Q: What does r2SCAN with HSE06 band edges + a polaron self-interaction correction give for interstitial titanium in bixbyite diindium trioxide in Ia-3 (remark: a lower state may be missing; an unsure finite-size correction)?
A: The zero-phonon line (ZPL) for hole capture at q = +3 is 1.74 eV, the dFC (hole capture, initial charge state +3) is 0.99 eV, the mean energy of the phonons coupled to hole capture by a centre of charge +3 is 59 meV, the lower-bound estimate of the Huang–Rhys parameter S for hole trapping in charge state +3 is 16.9, the classical energy barrier for hole capture by multiphonon emission at charge +3 is 0.14 eV and the emission FWHM at 300 K for hole capture in charge state +3 is 0.63 eV.